First-principles data

Formula & Symmetry & System & Functional & Remark & Result \\
\hline
MoSi$_{2}$ & #139 & Cr incorporated on the Mo sublattice & DFT (PBEsol) & not checked against measurements & ΔE$_{f}$ relative to the most stable Cr site (Mo-rich limit set by E$_{f}$ = 0 for a native defect) 1.66 eV; ΔE$_{f}$ relative to the most stable Cr site (Si-rich limit set by E$_{f}$ = 0 for a native defect) 0.00 eV; formation energy above that of the most favorable Cr site, for chemical potentials at the middle of their allowed range 0.00 eV \\
CoSi$_{2}$ & #225 & Cr incorporated on the Co sublattice & r2SCAN meta-GGA & not checked against measurements; it's magnetic in only some functionals & ΔE$_{f}$ relative to the most stable Cr site (Co-rich limit set by E$_{f}$ = 0 for a native defect) 2.38 eV; ΔE$_{f}$ relative to the most stable Cr site (Si-rich limit set by E$_{f}$ = 0 for a native defect) 1.44 eV; formation energy above that of the most favorable Cr site, for chemical potentials at the middle of their allowed range 1.91 eV \\
NiAl & Pm-3m & Cr on Ni's site & r2SCAN meta-GGA & not checked against measurements & ΔE$_{f}$ relative to the most stable Cr site (Ni-rich limit set by E$_{f}$ = 0 for a native defect) 1.23 eV; ΔE$_{f}$ relative to the most stable Cr site (Al-rich limit set by E$_{f}$ = 0 for a native defect) 0.00 eV; formation energy above that of the most favorable Cr site, for chemical potentials at the middle of their allowed range 0.21 eV \\